First-principles data

r2SCAN+U+rVV10 run on Cs2PbMnBr6 (P-3m1) finished: absolute local spin moment on Mn including SOC = 4.57 μB